Mo(110), with half a layer of O in threefold hollows (2×1), surface Mo atom (bonded to O and 10 Mo, and to F of the adsorbate; 1.1 Å below the adsorbate-free surface's top heavy atom; one of 4 alike) beside reacted SF6 (split into F3S (on O) and 3 × F (on Mo)), coverage 0.89 per nm² by r2SCAN+rVV10 (remark: other products may be lower) => interatomic distance between bonded Mo and O atoms 2.03 Å, length of the shortest molybdenum–molybdenum bond 2.49 Å, length of the longest molybdenum–molybdenum bond 3.18 Å, Mo–F bond length to the adsorbate 2.09 Å